Simulation summary

compound, symmetry, functional, bulk modulus [GPa]
tetragonal Ni6CoMn, P4/mmm, MEAM (force field), 186
Zn4TeSSe2, Cm, DFT (PBEsol), 63
monoclinic ReMo4, C2/m, MACE-MPA-0 (machine-learned potential), 309
hexagonal AgCo, P-6m2, DFT (PBE), 129
tetragonal ordered LiBr0.5Cl0.5, P4/mmm, PET-MAD-S 1.6 (machine-learned potential), 32
orthorhombic CuCoFe2, Pmmm, DFT (PBE), 161
rhombohedral AlInO3, R3c, MACE-MPA-0+D3(BJ) (machine-learned potential), 173
monoclinic InAlB6P4Sb4, Cm, PET-OMat-S (machine-learned potential), 72